Computed values

bixbyite In2O3, As-for-O substitution (As_O), net spin 1 μB at charge +2 and 0 μB at charge +1 by HSE06 (remark: it has rearranged away from the named sites; one charge is never the lowest (negative U); such values missed their lab check) => Franck–Condon relaxation energy in charge state +2 after a vertical transition from charge state +1 0.76 eV, dimensionless Huang–Rhys coupling constant S for the defect relaxing in charge state +2 from its charge +1 geometry 24, energy of the effective phonon mode at charge +2, 1D configuration coordinate for the +2/+1 transition 26 meV, Franck–Condon relaxation energy in charge state +1 after a vertical transition from charge state +2 0.81 eV, dimensionless Huang–Rhys coupling constant S for the defect relaxing in charge state +1 from its charge +2 geometry 25, energy of the effective phonon mode at charge +1, 1D configuration coordinate for the +2/+1 transition 27 meV
La,H-codoped monoclinic Hf0.5Zr0.5O2 (P21/c) with La on 6.25% of cation sites and H on 3.12% of anion sites, stress-free, one quasi-random Hf15Zr15La2O62H2 cell by r2SCAN => ⟨ε^S⟩, static relative permittivity 19.6, lowest principal static κ at fixed strain 16.3, intermediate principal value of the clamped static dielectric tensor 20.6, largest principal static εr at constant strain 21.9
TaB2 (P6/mmm), Hf-for-Ta substitution (Hf_Ta) by RPBE on r2SCAN geometries (remark: not checked against measurements) => heat of solution of hafnium (references: bulk Hf and bulk Ta) -1.09 eV
Ge(SiH3)3-SiH3 cluster model of SiGe at the second transition state of NH3-mediated Ge–Si bond hydrolysis in water, 3 further explicit waters, etchant at 1 mol/L, direct path with no adduct; at this point: H transfer by B3LYP-D4/C-PCM => Ge–Si distance to the leaving group 4.114 Å, imaginary-mode frequency νi (magnitude) 1158 cm⁻¹
a-SiO2 with 1.4 free OH/nm², ligand transfer O* + SOF2 → O-SOF* + F*, which hands F to a top Si atom (originally bonded to 4 O), 1.45 nm² cell by r2SCAN+rVV10 (remark: one patch of a glass that a learned potential made; the site is in a strained three-membered ring; the surface is metastable, as it has a lower form) => r(F-Si) at the TS, bond formed 1.82 Å, r(S-O) at the TS, bond formed 2.29 Å, S-F separation at the saddle point (bond broken in the reaction) 1.94 Å, lower bound on the magnitude of the transition-state imaginary frequency 114 cm⁻¹
zinc-blende GaAs (F-43m), interstitial Pt, charge +1, spin 1/2, about C1 symmetry, nucleus: As with 4 Ga at 2.41 to 2.47 Å, 3.93 Å from the atom with the most spin by HSE06 (remark: the isotropic part lacks core polarization; in a test radical the isotropic part was over 25% off the all-electron value) => ⁷⁵As hyperfine principal component A1 (ordered by increasing magnitude) 7.41 MHz, ⁷⁵As principal hyperfine coupling constant of intermediate magnitude 8.35 MHz, ⁷⁵As principal hyperfine coupling constant of largest magnitude 42.5 MHz
the reaction CH* → C* + H* on Ni-terminated δ-Ni2Si(100) (axes b < a < c) precovered with 13.4 Si per nm², 1.05 nm² cell by harmonic transition-state theory on r2SCAN+rVV10//rev-vdW-DF2 (remark: the same calculation in rev-vdW-DF2 missed its lab check on clean surfaces' barriers) => log10 kf(200 °C) in s⁻¹ -6.0, log10 kf(300 °C) in s⁻¹ -2.6, log10 kf(400 °C) in s⁻¹ -0.2
amorphous Ti35Al15N50 with one Ti atom replaced by Ga, mean over sites by r2SCAN (remark: not checked against measurements; a learned potential made the glass; some hops don't start from their lowest state; only 1 site gave a value; sites were chosen for an easy hop of the host's atom) => solute–vacancy binding energy for an adjacent Ti vacancy (positive = attraction) 0.14 eV, ΔQ relative to Ti self-diffusion (ΔEm − Eb, vacancy mechanism, Eb > 0 for attraction) -0.50 eV
BN in the cubic F-43m structure with 3.12% of the N atoms replaced by S (2.7×10²¹ cm⁻³), periodic array of neutral dopants, at the undoped r2SCAN lattice, no spin-orbit coupling by HSE06 on r2SCAN geometries (remark: not checked against measurements) => Fermi energy above the conduction band edge for jellium doping of the pure host to the same electron density 0.790 eV
amorphous Al2O3 on amorphous SiO2, O atom (bonded to 2 Si at 1.59 to 1.62 Å with an angle of 143°; 3.4 Å from the defect's centre; 1.0 Å into the amorphous SiO2 from the interface) at interstitial H (charge +1; 2.3 Å into the amorphous SiO2 from the interface) in a stack by r2SCAN ΔSCF on HSE06 geometries (remark: atoms' shifts narrowly missed their lab check; one small model of the interface; includes a wider rearrangement of the stack) => O 1s CLS vs. the same atom with the defect absent 0.41 eV
zinc-blende Si0.5Ge0.5 (F-43m), Cu-for-Si substitution (Cu_Si), an ordered alloy, net spin 0 μB at charge -1 and 1 μB at charge -2 by HISS + one-dimensional multiphonon theory with HSE06 coupling (remark: the spin is unsure; other routes probably dominate; such values missed their lab check badly, and real capture can be far faster) => electron-capture cross section of the -1 charge state at 300 K, direct multiphonon process 2.6e-23 cm²
periclase (MgO), Ag-for-Mg substitution (Ag_Mg), net spin 2 μB at charge +1 and 1 μB at charge 0 by DD-r2SCAN => offset ΔQ of the potential energy curve minima for charge states +1 and 0 1.36 amu^½ Å, largest atomic displacement between the +1 and 0 charge states 0.17 Å
amorphous In-Ga-Zn oxide (In:Ga:Zn = 2:1:3), O atom (neighbours Zn at 1.94 Å (which has 5 O), Zn at 1.94 Å (4 O), In at 2.15 Å (6 O), In at 2.28 Å (5 O)), defect-free, quenched sample 4 by r2SCAN ΔSCF (remark: not checked against measurements; a learned potential made the glass) => core-electron binding energy shift ΔCEBE of O 1s from the O mean in the defect-free film 0.00 eV
hydroxylated m-HfO2(001) with 7.6 bridging OH/nm², band of the O-H stretch of OH bonded to two Hf (one mode per cell) at the reacting site before the step O-H* + (O)2HfCl2* → (O)3HfCl* + HCl (earlier: HfCl4 binds at O-H and loses Cl as HCl, then the grafted group loses Cl as HCl to another O-H; one surface proton had also moved), 1.1 nm² cell by r2SCAN+rVV10 (remark: such values missed their lab check in r2SCAN+rVV10) => harmonic vibrational wavenumber ν̃ 3813 cm⁻¹, Morse-estimated fundamental ν01 3627 cm⁻¹, harmonic frequency with H replaced by D 2775 cm⁻¹
clean GaN(10-10) slab, surface Ga atom (bonded to 3 N, and to F of the adsorbate; 0.1 Å above the adsorbate-free surface's top heavy atom) beside reacted NF3 (split into N2 (with N from the slab, on Ga) and 3 × F (on Ga)), coverage 1.01 per nm² by r2SCAN on r2SCAN+rVV10 geometries (remark: other products may be lower) => ground-state q_Bader(Ga) 1.73 e, Bader charge on core-ionised Ga, counting the hole's positive charge 2.08 e
a-SnO2, reaction Sn-O + CH3OH → Sn-OCH3 + H-O of one molecule with one Sn-O bond, at one 1.92 Å bond picked for a low transition state, with the attacked Sn bonded to 6 O, and the leaving O to 2 Sn at an angle of 140° to the bond by rev-vdW-DF2 on r2SCAN+rVV10 geometries (remark: the same calculation in r2SCAN+rVV10 missed its lab check on reaction energies; a learned potential made the glass; other bonds change too; the search is unsure in glasses with a metal; the attacked bond doesn't fully break) => reaction energy relative to the gas-phase molecule and the pristine glass (negative = exothermic) 0.86 eV
interstitial chlorine in low-density amorphous InGaZnO4 (4.75 g/cm³), at a site where it rests at charge -1 as a chloride ion, with Cl bonded to Zn at 2.36 Å, In at 2.50 Å, Fermi level at the conduction band minimum, against ½Cl2 by DD-PBE0 (remark: a learned potential made the glass; not checked against measurements; one site in one model) => formation energy in charge state -1 -3.31 eV
m-ZrO2, W-for-Zr substitution (W_Zr), charge -1, spin 3/2, about C1 symmetry, nucleus: Zr with 7 O at 2.05 to 2.27 Å, 3.18 Å from the atom with the most spin by HSE06 (remark: hardly checked against measurements for such a metal; the isotropic part lacks core polarization) => anisotropic component (A∥ − A_iso)/2 of the ⁹¹Zr hyperfine tensor -0.23 MHz
a-GaZnO (Ga:Zn = 5:1), O atom (neighbours Ga at 1.87 Å (which has 5 O), Ga at 1.95 Å (6 O), Ga at 1.98 Å (5 O), Ga at 2.34 Å (4 O); 3.74 Å from the defect) at an O vacancy (charge 0; the missing O was bonded to 3 Ga; nearest metals Ga at 1.5 Å, Ga at 1.6 Å, Ga at 2.2 Å, Ga at 3.1 Å and Zn at 3.5 Å) by r2SCAN (remark: such values missed their lab check; a learned potential made the glass) => ¹⁷O NMR quadrupolar coupling parameter C_Q -1.47 MHz, EFG tensor asymmetry 0.72
reaction RuCp2* → Ru(Cp)* + (Cp)* on Al-terminated RuAl(100) precovered with 22.3 Ru per nm², 1.61 nm² cell by r2SCAN+rVV10//rev-vdW-DF2 (remark: the same calculation in rev-vdW-DF2 missed its lab check on clean surfaces' barriers; may include the slab's own magnetism; the program warned about an electronic state; the search may have missed a lower arrangement of the layer; it binds differently on the clean surface; the clean surface's value is doubtful) => change in transition-state energy from the clean surface, with both energies relative to the gas -7.12 eV
the reactant complex of the gas-phase protolysis SiH(N(CH3)2)3 + HCOOH → SiH(N(CH3)2)2(OCHO) + HN(CH3)2, singlet by ωB97X-D3(BJ) => length of the Si–N bond that is cleaved in the reaction 1.75 Å, Mayer bond order for the silicon–nitrogen bond that undergoes cleavage in the reaction 0.99, length of the H–O bond that is cleaved in the reaction 1.01 Å, Mayer bond order for the hydrogen–oxygen bond that undergoes cleavage in the reaction 0.86, r(Si–O) for the bond made in the reaction 3.57 Å, Mayer bond order of the Si–O bond formed in the reaction 0.00
SiC (P63mc), Mo substituting for Si at the C-core vacancy-type Frank partial dislocation, 4H polytype, Burgers vector 1/4[0001], line along ⟨11-20⟩, fault plane (0001), lowest core structure found, one defect per 12.3 Å of line by r2SCAN (remark: not checked against measurements) => core-site defect level (+1/0) above bulk Ev 0.79 eV, +2/+1 charge-state transition energy in the bulk crystal, away from the dislocation, referenced to the bulk valence band edge 0.33 eV, +1/0 charge-state transition energy in the bulk crystal, away from the dislocation, referenced to the bulk valence band edge 0.88 eV
aqueous cleavage of the Si-O bond of SiF-O at a corner of the prism Si6O9, on the edge between its two triangles, whose other corners bear H (a cluster model of SiO2) by F⁻, 3 further explicit waters, etchant at 1 mol/L, associative path by ωB97M-V/C-PCM//B3LYP-D4 (remark: this method missed its lab check) => ΔG‡ at 25 °C (maximum rise in G from the reactants or any prior minimum) 52.2 kJ/mol, log10 of the per-bond transition state theory rate in s⁻¹ at 25 °C in 1 M etchant 3.6
polar orthorhombic (Pca21) HfO2 with Sc on 6.25% of the cation sites and V on 6.25% of the cation sites, stress-free, one quasi-random Hf28Sc2V2O64 cell, uniform polarization reversal with the polar and spacer layers swapping roles by LDA (remark: not checked against measurements; another path to the same state is lower) => transition-state energy for polarization switching, relative to the initial polar state 91.0 meV per formula unit
anatase TiO2, N-for-O substitution (N_O), net spin 1 μB at charge +6 and 0 μB at charge +5, in a metastable form at charge +6 by r2SCAN (remark: it has rearranged away from the named sites; one charge is never the lowest (negative U); an unsure charge correction; one charge would lose its carrier to a band; such values missed their lab check) => PL FWHM (0 K, electron capture, initial charge +6) 0.62 eV
hydroxylated α-Al2O3(0001) surface with 15.3 bridging OH groups per nm², band of the O-H stretch of hydrogen-bonded OH bonded to two Al (one mode per cell) at the reacting site after the step O-SiMe3* + Al2Me6 → O-Al2Me5* + SiMe4 (earlier: SiMe3(NMe2) binds at O-H and loses NMe2 as HNMe2), 1.4 nm² cell by rev-vdW-DF2 (remark: not checked against measurements; the product may have lower forms) => IR intensity per cell with the field normal to the surface 180 km/mol
adsorbate-free Pt (111) facet, C atom (in C6H18N3Si; bonded to 3 H and N; C-N 1.45 Å) of reacted SiH(NMe2)3 (split into C6H18N3Si (on Pt) and H (on Pt)), coverage 0.94 per nm² by RPBE ΔSCF on r2SCAN+rVV10 geometries (remark: its lab check passed, but had no case like this; other products may be lower; the hole is probably overscreened in this small cell) => C 1s binding energy (referenced to the Fermi level, calibrated to one measured line) 285.41 eV
amorphous 3:2:1 indium-gallium-zinc oxide, O atom (neighbours In at 2.02 Å (which has 4 O), In at 2.07 Å (5 O), In at 2.19 Å (5 O); 2.58 Å from the defect) at an O vacancy (charge +2; the missing O was bonded to 4 In; nearest metals In at 2.3 Å, In at 2.5 Å, In at 2.6 Å, In at 2.9 Å and In at 3.2 Å) by HSE06 ΔSCF on r2SCAN geometries (remark: not checked against measurements; a learned potential made the glass; without the cell's charged background, about 0.2 eV higher per unit of positive charge) => core-electron binding energy shift ΔCEBE of O 1s from the O mean in the defect-free film 0.45 eV
aqueous cleavage of the Si-O bond of Si(OSiH3)2(O⁻)-OSiH3 (a cluster model of SiO2 in an alkali) by water (helped by H3PO4), 3 further explicit waters, etchant at 1 mol/L, associative path by r2SCAN-D4/SMD//B3LYP-D4 (remark: this method missed its lab check) => ΔG of the product complex vs. separated reactants (25 °C) -43.2 kJ/mol
gaseous PH2(NiPr2), name: (diisopropylamino)phosphine by ωB97M-V//ωB97X-D3(BJ) => N 2p contribution to the orbital from which the electron is removed in vertical ionisation 68 %, C 2p contribution to the orbital from which the electron is removed in vertical ionisation 15 %, H 1s contribution to the orbital from which the electron is removed in vertical ionisation 12 %, root-mean-square orbital radius r_rms of the electron removed by vertical ionization 1.7 Å
bare Cu(111), Sb atom (bonded to 3 N, and to 2 Cu of the surface) of intact adsorbed Sb(NMe2)3, coverage 1.14 per nm² by RPBE ΔSCF on r2SCAN+rVV10 geometries (remark: not checked against measurements) => core-level Sb 3d5/2 binding-energy shift (relative to Sb bonded to 3 N in gaseous Sb(NMe2)3, after adding the adsorbate-free surface's work function) -2.02 eV
unpassivated InAs(110) surface, etch step ClF3(g) → ClF2 (on 1 As and 1 In) + F (on 1 In) (ClF3 breaking its Cl-F bond), 1.57 nm² cell by r2SCAN+rVV10 => change in outward dipole moment per cell from the initial surface to the adsorbed products -0.35 e Å